{"formula": "monoclinic Mn2CrI6", "sg": "C2/m", "case": "+1% biaxial strain in the (001) plane, other dimensions held", "xc": "r2SCAN+rVV10", "net magnetic moment [μB/atom]": 1.6}
{"formula": "cubic Al3Np", "sg": "Pm-3m", "case": "+1.5% uniaxial strain along [110]", "xc": "HSE06 hybrid DFT", "remark": "not the ground state", "net magnetic moment [μB/atom]": 1.0}
{"formula": "cubic Sn3MnSr", "sg": "Pm-3m", "case": "on the lattice of SrMnGa3", "xc": "r2SCAN meta-GGA", "net magnetic moment [μB/atom]": 0.4}
{"formula": "TmIn3", "sg": "Pm-3m", "xc": "PBEsol+U", "net magnetic moment [μB/atom]": 0.3}